When ScHfIr₂ intermetallic in Cmmm is calculated with GGA-PBEsol, the volume is 17 Å³ per atom.